Computed values

We ran HSE06@PBE on AlBAs2 in P-4m2, #115 (+2% biaxial strain in the (001) plane) and found that its computed minimum direct energy gap is 1.359 eV. We ran DFT-PBEsol on TaTiCo6 in P-6m2, #187 (remark: without LO-TO splitting) and found that its top zone-centre optical mode is 308 1/cm. We ran DFT-PBEsol on cadmium gallium selenide in I-4, #82 (on the lattice of CdGa2S4) and found that its computed minimum direct energy gap is 1.475 eV. In experiments on unstrained CdGa2Se4 (I-4), the smallest direct gap is 2.5 eV (photoconductivity). When otavite (cadmium carbonate) in R-3c, #167 is calculated with DFT-PBEsol, the average κL at 300 K is 4.362 W m⁻¹ K⁻¹, the 300 K lattice thermal conductivity (LTC) transverse to the c axis is 4.511 W m⁻¹ K⁻¹, the κL along the c axis at 300 K is 4.063 W m⁻¹ K⁻¹ and the orientation-averaged phonon thermal conductivity at 300 K for isotopically pure material is 4.402 W m⁻¹ K⁻¹.